Simulation summary

Cl-doped amorphous Ga-Zn-O (one Cl_O, Ga:Zn = 5:1), at an O site with original Ga–O bond lengths of 1.87, 1.93 and 1.95 Å by HSE06 (relaxed in HSE06) (remark: a learned potential made the glass; not checked against measurements; one site in one model; includes a lasting rearrangement of the glass) => Fermi level, counted upwards from the conduction band minimum, at which the ion takes two electrons and parts into a neutral O vacancy and a distant ion (charge +1) -0.39 eV
F on O's site in amorphous In-Ga-Zn oxide (In:Ga:Zn = 2:1:1), at an O site originally bonded to Zn at 1.98 Å, In at 2.07 Å, In at 2.15 Å, In at 2.28 Å by HSE06 (relaxed in HSE06) (remark: a learned potential made the glass; not checked against measurements; one site in one model) => Fermi level, counted upwards from the conduction band minimum, at which the ion takes two electrons and parts into a neutral O vacancy and a distant ion (charge +1) 0.47 eV
F-doped amorphous In-Ga-O (one F_O, In:Ga = 3:1), O site, d(O–Ga) = 1.84, 1.98 Å and d(O–In) = 2.24, 2.43 Å in the pristine structure by DD-PBE0 (remark: a learned potential made the glass; not checked against measurements; one site in one model) => Fermi level, counted upwards from the conduction band minimum, at which the ion takes two electrons and parts into a neutral O vacancy and a distant ion (charge +1) 0.65 eV
F-doped amorphous In-Ga-O (one F_O, In:Ga = 1:2), O site, d(O–Ga) = 1.89, 2.10 Å and d(O–In) = 2.21, 2.24 Å in the pristine structure by DD-PBE0 (remark: a learned potential made the glass; not checked against measurements; one site in one model; may include the glass's own relaxation) => Fermi level, counted upwards from the conduction band minimum, at which the ion takes two electrons and parts into a neutral O vacancy and a distant ion (charge +1) 0.10 eV
F-doped amorphous Ga-Zn-O (one F_O, Ga:Zn = 1:5), O site with d(O–Ga) = 1.82 Å and d(O–Zn) = 1.94, 2.07, 2.11 Å in the defect-free cell by HSE06 (relaxed in HSE06) (remark: a learned potential made the glass; not checked against measurements; one site in one model) => Fermi level, counted upwards from the conduction band minimum, at which the ion takes two electrons and parts into a neutral O vacancy and a distant ion (charge +1) 0.30 eV
chlorine substituting for oxygen in amorphous InGaZnO4, O site, original bond lengths 1.82 Å (Ga), 2.01 Å (Zn), 2.11 Å (In) by HISS (remark: a learned potential made the glass; not checked against measurements; one site in one model) => Fermi level, counted upwards from the conduction band minimum, at which the ion takes two electrons and parts into a neutral O vacancy and a distant ion (charge +1) 0.07 eV
F occupying the oxygen site in amorphous 3:2:1 In-Ga-Zn oxide, at an O site with original In–O bond lengths of 2.08, 2.13 and 2.27 Å by DFT-r2SCAN (remark: a learned potential made the glass; not checked against measurements; one site in one model) => Fermi level, counted upwards from the conduction band minimum, at which the ion takes two electrons and parts into a neutral O vacancy and a distant ion (charge +1) 0.82 eV
F on O's site in amorphous In-Ga oxide (In:Ga = 2:1), mean over sites by DFT-HSE06 (remark: a learned potential made the glass; not checked against measurements; the sites that gave a value needn't be typical; some of the neutral vacancies are shallow in r2SCAN, and may ionise in a larger cell) => Fermi level, counted upwards from the conduction band minimum, at which the ion takes two electrons and parts into a neutral O vacancy and a distant ion (charge +1) 0.94 eV
Cl occupying the oxygen site in amorphous 1:2:1 In-Ga-Zn oxide, where the host O atom was bonded to Ga at 1.95 and 1.98 Å, to Zn at 2.03 Å and to In at 2.16 Å by DFT-HSE06 (remark: a learned potential made the glass; not checked against measurements; one site in one model; may include the glass's own relaxation) => Fermi level, counted upwards from the conduction band minimum, at which the ion takes two electrons and parts into a neutral O vacancy and a distant ion (charge +1) 0.47 eV
Cl on O's site in amorphous In-Ga-Zn oxide (In:Ga:Zn = 2:1:2), mean over sites by HSE06 (relaxed in HSE06) (remark: a learned potential made the glass; not checked against measurements; some of the neutral vacancies are shallow in r2SCAN, and may ionise in a larger cell) => Fermi level, counted upwards from the conduction band minimum, at which the ion takes two electrons and parts into a neutral O vacancy and a distant ion (charge +1) 0.49 eV
F occupying the oxygen site in amorphous 3:1:2 In-Ga-Zn oxide, first shell of the O site before the defect is introduced: Ga at 1.80 Å, In at 2.07 and 2.24 Å by DFT-HSE06 (remark: a learned potential made the glass; not checked against measurements; one site in one model) => Fermi level, counted upwards from the conduction band minimum, at which the ion takes two electrons and parts into a neutral O vacancy and a distant ion (charge +1) 0.36 eV
F-doped amorphous In-Ga-O (one F_O, In:Ga = 1:5), at an O site with original Ga–O bond lengths of 1.80, 1.85 and 1.95 Å by HISS (remark: a learned potential made the glass; not checked against measurements; one site in one model) => Fermi level, counted upwards from the conduction band minimum, at which the ion takes two electrons and parts into a neutral O vacancy and a distant ion (charge +1) -0.38 eV